crystal & system & method & remark & result \\
\hline
gas-phase proton-transfer reaction Mo(OH)$_2$Cl$_3$ + H$_2$O → Mo(OH)$_3$Cl$_2$ + HCl & - & ωB97X-D3(BJ) & - & entropy of activation at 298 K and 1 bar (doublet pathway, from separated reactants) -161.1 J/(mol K); ZPE correction to the doublet barrier height measured from the isolated reactants -0.5 kJ mol⁻¹ \\
gas-phase proton-transfer reaction Rh(NH$_2$)$_2$F$_4$ + NH$_3$ → Rh(NH$_2$)$_3$F$_3$ + HF & - & ωB97X-D3(BJ) & spin-contaminated & entropy of activation at 298 K and 1 bar (doublet pathway, from separated reactants) -160.0 J/(mol K); ZPE correction to the doublet barrier height measured from the isolated reactants 4.3 kJ mol⁻¹ \\
protolysis of Al(CH$_3$CH(CH$_3$)O)(CH$_3$)F by HF in the gas phase, giving Al(CH$_3$CH(CH$_3$)O)F$_2$ and CH$_4$ & - & ωB97X-D3(BJ) & - & ΔS‡(298 K, 1 bar) relative to separated reactants on the singlet surface -146.2 J/(mol K); ZPE(TS) − ΣZPE(isolated reactants) for the singlet path 1.9 kJ mol⁻¹ \\
gas-phase abstraction Mo((CH3)3CN)2(N(CH3)2)2 + CH3 → Mo(CH3C(CH2)(CH3)N)((CH3)3CN)(N(CH3)2)2 + CH4 & - & ωB97X-D3(BJ) & - & entropy of activation at 298 K and 1 bar (doublet pathway, from separated reactants) -144.6 J/(mol K); ZPE correction to the doublet barrier height measured from the isolated reactants -2.3 kJ mol⁻¹ \\
gas-phase proton-transfer reaction WHBr$_4$ + H$_2$ → WH$_2$Br$_3$ + HBr & - & ωB97X-D3(BJ) (ωB97X-V for some structures) & - & entropy of activation at 298 K and 1 bar (doublet pathway, from separated reactants) -115.2 J/(mol K); ZPE correction to the doublet barrier height measured from the isolated reactants 6.7 kJ mol⁻¹ \\
bimolecular gas-phase addition step HI + OsO$_4$ → OsO$_3$(OH)I & - & ωB97X-D3(BJ) & - & ΔS‡(298 K, 1 bar) relative to separated reactants on the singlet surface -126.9 J/(mol K); ZPE(TS) − ΣZPE(isolated reactants) for the singlet path 0.0 kJ mol⁻¹ \\
gas-phase reaction Ru(cymene)(tmm) + CH$_3$ → Ru(cyclo[C(CH(CH$_3$)$_2$)CHCHC(CH$_2$)CHCH])(tmm) + CH$_4$ & cymene: p-cymene, tmm: trimethylenemethane & ωB97X-D3(BJ) & - & entropy of activation at 298 K and 1 bar (doublet pathway, from separated reactants) -147.0 J/(mol K); ZPE correction to the doublet barrier height measured from the isolated reactants -2.0 kJ mol⁻¹ \\
gas-phase reaction of Rh(CH$_2$CHCH$_2$)(CO)$_2$ with CH$_3$OH giving the oxidative-addition product RhH(CH$_2$CHCH$_2$)(CH$_3$O)(CO)$_2$ & - & ωB97X-D3(BJ) & - & ΔS‡(298 K, 1 bar) relative to separated reactants on the singlet surface -170.9 J/(mol K); ZPE(TS) − ΣZPE(isolated reactants) for the singlet path -5.9 kJ mol⁻¹ \\
gas-phase proton-transfer reaction Ta(CH$_3$O)Cl$_4$ + CH$_3$OH → Ta(CH$_3$O)$_2$Cl$_3$ + HCl & - & ωB97X-D3(BJ) & - & ΔS‡(298 K, 1 bar) relative to separated reactants on the singlet surface -171.7 J/(mol K); ZPE(TS) − ΣZPE(isolated reactants) for the singlet path -7.2 kJ mol⁻¹ \\
gas-phase proton-transfer reaction MoCl$_4$ + CH$_3$SH → Mo(CH$_3$S)Cl$_3$ + HCl & - & ωB97X-D3(BJ) & - & ΔS$_{act}$ at 298 K and 1 bar (triplet PES, separated reactants as reference) -154.7 J/(mol K); ΔZPVE from separated reactants to the transition state on the triplet PES -5.3 kJ mol⁻¹ \\
reaction ZnCl$_2$(g) + Si$_2$Cl$_6$(g) → Zn(SiCl$_3$)Cl(g) + SiCl$_4$(g) & - & ωB97X-D3(BJ) & - & ΔS‡(298 K, 1 bar) relative to separated reactants on the singlet surface -158.0 J/(mol K); ZPE(TS) − ΣZPE(isolated reactants) for the singlet path 0.9 kJ mol⁻¹ \\
the gas-phase insertion NbH3Cp2 + SiCl2 → NbH2(SiHCl2)Cp2 & - & ωB97X-D3(BJ) & - & ΔS‡(298 K, 1 bar) relative to separated reactants on the singlet surface -172.2 J/(mol K); ZPE(TS) − ΣZPE(isolated reactants) for the singlet path 8.4 kJ mol⁻¹ \\
the gas-phase ligand exchange Cu(dmap)2 + Zn(C2H5)2 → Cu(C2H5)(dmap) + Zn(C2H5)(dmap) & dmap: 1-dimethylamino-2-propoxide & ωB97X-D3(BJ) & - & entropy of activation at 298 K and 1 bar (doublet pathway, from separated reactants) -205.0 J/(mol K); ZPE correction to the doublet barrier height measured from the isolated reactants 1.3 kJ mol⁻¹ \\